ZrCp(NMe2)3 adsorbed on Ru(0001), with a quarter layer of O in hcp hollows (2×2), coverage 0.99 per nm², intact
functional: vdW-DF2
shortest bond from adsorbate Zr to surface O: 2.31 Å